First-principles data

Q: What does PBEsol ΔSCF on r²SCAN+rVV10 geometries give for an O atom (in C5H2F6O2; bonded to C, and to Si of the surface; accepting an H bond from O) of reacted hexafluoroacetylacetone (enol) (inserted into a surface Si-Si bond) on F/Si(100)-(2×1) (1 ML, one F per dimer atom) (coverage 0.85 × 10¹⁴ cm⁻²) (remark: its lab check passed, but had no case like this; other products may be lower)?
A: The core-level O 1s binding energy (from the vacuum level of the adsorbate-free surface, calibrated to one measured line) is 538.48 eV.